DFT results

rev-vdW-DF2 run on CH3O on Cp-precovered Ru(0001) (1.3 Cp/nm²), 1.59 nm² cell finished: net Bader charge on the adsorbate = -0.49 e, work function change on adsorption = -0.26 eV, highest harmonic wavenumber of the adsorbate = 2995 cm-1